wurtzite GaN doped with 50% Er on the cation sites, stress-free, one quasi-random Ga24Er24N48 cell, single domain
functional: PBEsol
remark: the same calculation in r2SCAN+rVV10 missed its lab check; uncertain, as one strain is very soft
d33: 40.2 pm/V
d31: -17.1 pm/V
d15: -2.5 pm/V

w-AlN with 12.5% Zr and 4.17% compensating vacancies on the cation sublattice, stress-free, one quasi-random Al40Zr6N48 cell, single domain
functional: PBEsol
remark: the same calculation in r2SCAN+rVV10 missed its lab check
d33: 14.7 pm/V
d31: -4.9 pm/V
d15: -2.8 pm/V
d33,f with in-plane substrate clamping, along c: 10.21 pm/V

wurtzite AlN co-doped with Ca (8.33% of cation sites) and Sn (8.33% of cation sites), stress-free, one quasi-random Al40Ca4Sn4N48 cell, single domain
functional: HSE06
remark: the same calculation in r2SCAN+rVV10 missed its lab check
d33: 6.9 pm/V
d31: -2.9 pm/V
d15: -3.8 pm/V
d33,f with in-plane substrate clamping, along c: 4.81 pm/V

polar orthorhombic (Pca21) ZrO2 with S on 6.25% of the anion sites, stress-free, Zr32O60S4 cell, single domain, axis 1 the long one and 3 along the polarization as counted from fluorite
functional: HSE06
remark: not checked against measurements
d33: -2.6 pm/V
d31: -1.6 pm/V
d32: -5.2 pm/V
d15: -5.0 pm/V
d24: 8.3 pm/V
d33,f with in-plane substrate clamping, along c: -4.94 pm/V

wurtzite AlN with In on 8.33% of the cation sites, stress-free, one quasi-random Al44In4N48 cell, single domain
functional: PBEsol
remark: the same calculation in r2SCAN+rVV10 missed its lab check
d33: 5.9 pm/V
d31: -2.5 pm/V
d15: -3.5 pm/V
d33,f with in-plane substrate clamping, along c: 4.32 pm/V

wurtzite AlN co-doped with Be (12.5% of cation sites) and Ti (12.5% of cation sites), stress-free, one quasi-random Al36Be6Ti6N48 cell, single domain
functional: PBEsol
remark: the same calculation in r2SCAN+rVV10 missed its lab check
d33: 13.5 pm/V
d31: -4.7 pm/V
d15: -2.1 pm/V
d33,f with in-plane substrate clamping, along c: 8.98 pm/V

wurtzite GaN with Sr on 25% of the cation sites and Zr on 25% of the cation sites, stress-free, one quasi-random Ga24Sr12Zr12N48 cell, single domain
functional: r²SCAN
remark: the same calculation in r2SCAN+rVV10 missed its lab check
d33: 20.4 pm/V
d31: -7.6 pm/V
d15: -5.4 pm/V
d33,f with in-plane substrate clamping, along c: 11.06 pm/V

Dy-doped polar orthorhombic Hf0.5Zr0.5O2 (Pca2₁) with Dy on 6.25% of cation sites and charge-compensating vacancies on 1.56% of O sites, stress-free, one quasi-random Hf15Zr15Dy2O63 cell, single domain, axis 1 the long one and 3 along the polarization as counted from fluorite
functional: r²SCAN
remark: not checked against measurements
d33: -1.7 pm/V
d31: -2.9 pm/V
d32: -2.5 pm/V
d15: -3.2 pm/V
d24: 7.6 pm/V
d33,f with in-plane substrate clamping, along c: -3.40 pm/V

As-doped wurtzite Al0.75Sc0.25N (4.17% anion substitution), stress-free, one quasi-random Al36Sc12N46As2 cell, single domain
functional: LDA
remark: the same calculation in r2SCAN+rVV10 missed its lab check
d33: 13.8 pm/V
d31: -5.2 pm/V
d15: -3.0 pm/V
d33,f with in-plane substrate clamping, along c: 8.73 pm/V

Be-doped polar orthorhombic HfO2 (Pca2₁) with Be on 6.25% of cation sites and charge-compensating vacancies on 3.12% of O sites, stress-free, one quasi-random Hf30Be2O62 cell, single domain, axis 1 the long one and 3 along the polarization as counted from fluorite
functional: PBEsol
remark: not checked against measurements
d33: -1.6 pm/V
d31: -2.8 pm/V
d32: -1.7 pm/V
d15: -0.3 pm/V
d24: 10.2 pm/V
d33,f with in-plane substrate clamping, along c: -2.96 pm/V

wurtzite AlN doped with 33.3% Y on the cation sites, stress-free, one quasi-random Al32Y16N48 cell, single domain
functional: LDA
remark: the same calculation in r2SCAN+rVV10 missed its lab check
d33: 21.1 pm/V
d31: -9.0 pm/V
d15: -5.9 pm/V
d33,f with in-plane substrate clamping, along c: 10.60 pm/V

wurtzite ZnO:Mg with 50% cation substitution and Mg columns running along the c axis, stress-free, Zn24Mg24O48 cell, single domain
functional: r²SCAN
remark: the same calculation in r2SCAN+rVV10 missed its lab check
d33: 15.4 pm/V
d31: -6.9 pm/V
d15: -9.5 pm/V
d33,f with in-plane substrate clamping, along c: 7.82 pm/V

wurtzite GaN co-doped with Zn (4.17% of cation sites) and Sn (4.17% of cation sites), stress-free, one quasi-random Ga44Zn2Sn2N48 cell, single domain
functional: PBEsol
remark: the same calculation in r2SCAN+rVV10 missed its lab check
d33: 2.9 pm/V
d31: -1.6 pm/V
d15: -3.5 pm/V
d33,f with in-plane substrate clamping, along c: 2.15 pm/V

polar orthorhombic (Pca21) ZrO2 with Al on 12.5% of the cation sites and F on 6.25% of the anion sites, stress-free, one quasi-random Zr28Al4O60F4 cell, single domain, axis 1 the long one and 3 along the polarization as counted from fluorite
functional: LDA
remark: not checked against measurements; the polar phase is strongly distorted; a more distorted form of the stress-free polar phase is lower; uncertain, as one strain is very soft
d33: -3.8 pm/V
d31: -11.6 pm/V
d32: -4.5 pm/V
d15: -7.7 pm/V
d24: 10.6 pm/V

HfO2 in the polar orthorhombic Pca2_1 structure with Y replacing 6.25% of the cations and O vacancies on 1.56% (compensating) and 3.12% (uncompensated) of the O sites, stress-free, one quasi-random Hf30Y2O61 cell, single domain, axis 1 the long one and 3 along the polarization as counted from fluorite
functional: LDA
remark: not checked against measurements; an electronic state is unsure
d33: -3.6 pm/V
d31: -0.6 pm/V
d32: -1.7 pm/V
d15: -1.1 pm/V
d24: 7.2 pm/V
d33,f with in-plane substrate clamping, along c: -4.40 pm/V

w-AlN:Sc with Sc at 41.7% of cation sites, located in every other (0001) cation plane, stress-free, Al28Sc20N48 cell, single domain
functional: PBEsol
d33: 24.4 pm/V
d31: -9.3 pm/V
d15: -3.8 pm/V
d33,f with in-plane substrate clamping, along c: 11.43 pm/V

wurtzite AlN co-doped with Zn (33.3% of cation sites) and Ta (16.7% of cation sites), stress-free, one quasi-random Al24Zn16Ta8N48 cell, single domain
functional: r²SCAN
remark: the same calculation in r2SCAN+rVV10 missed its lab check; linear only in small strains
d33: 16.6 pm/V
d31: -4.8 pm/V
d15: -2.1 pm/V
d33,f with in-plane substrate clamping, along c: 11.94 pm/V

polar orthorhombic (Pca21) HfO2 with Sc on 3.12% of the cation sites and H on 1.56% of the anion sites, stress-free, one quasi-random Hf31ScO63H cell, single domain, axis 1 the long one and 3 along the polarization as counted from fluorite
functional: LDA
remark: not checked against measurements
d33: -2.4 pm/V
d31: -1.4 pm/V
d32: -1.9 pm/V
d15: -1.6 pm/V
d24: 7.1 pm/V
d33,f with in-plane substrate clamping, along c: -3.49 pm/V

Si,C-codoped wurtzite Al0.67Sc0.33N with 2.08% of the cation sites occupied by Si and 2.08% of the anion sites by C, stress-free, one quasi-random Al31Sc16SiCN47 cell, single domain
functional: PBEsol
remark: the same calculation in r2SCAN+rVV10 missed its lab check
d33: 29.5 pm/V
d31: -10.5 pm/V
d15: -2.5 pm/V
d33,f with in-plane substrate clamping, along c: 14.63 pm/V

w-GaN with Be at 6.25% of the metal sites and charge-balancing vacancies at 2.08% of the N sites, stress-free, one quasi-random Ga45Be3N47 cell, single domain
functional: PBEsol
remark: the same calculation in r2SCAN+rVV10 missed its lab check
d33: 2.8 pm/V
d31: -1.4 pm/V
d15: -3.2 pm/V
d33,f with in-plane substrate clamping, along c: 2.10 pm/V

O-deficient orthorhombic Pca2_1 Hf0.5Zr0.5O2 with uncompensated vacancies on 3.12% of the O sites, stress-free, one quasi-random Hf16Zr16O62 cell, single domain, axis 1 the long one and 3 along the polarization as counted from fluorite
functional: LDA
remark: not checked against measurements
d33: -4.8 pm/V
d31: -0.3 pm/V
d32: -2.1 pm/V
d15: -1.6 pm/V
d24: 8.1 pm/V
d33,f with in-plane substrate clamping, along c: -5.74 pm/V

wurtzite GaN co-doped with Sr (12.5% of cation sites) and Sn (12.5% of cation sites), stress-free, one quasi-random Ga36Sr6Sn6N48 cell, single domain
functional: r²SCAN+rVV10
remark: this method missed its lab check; the gap is narrow, which makes responses unsure
d33: 4.3 pm/V
d31: -2.2 pm/V
d15: -4.8 pm/V
d33,f with in-plane substrate clamping, along c: 2.79 pm/V

wurtzite GaN with Be on 12.5% of the cation sites and compensating vacancies on 4.17% of the N sites, stress-free, one quasi-random Ga42Be6N46 cell, single domain
functional: HSE06
remark: the same calculation in r2SCAN+rVV10 missed its lab check
d33: 2.6 pm/V
d31: -1.4 pm/V
d15: -2.9 pm/V
d33,f with in-plane substrate clamping, along c: 1.94 pm/V

wurtzite GaN co-doped with Sr (8.33% of cation sites) and Ti (8.33% of cation sites), stress-free, one quasi-random Ga40Sr4Ti4N48 cell, single domain
functional: PBEsol
remark: the same calculation in r2SCAN+rVV10 missed its lab check
d33: 4.2 pm/V
d31: -1.9 pm/V
d15: -4.2 pm/V
d33,f with in-plane substrate clamping, along c: 2.91 pm/V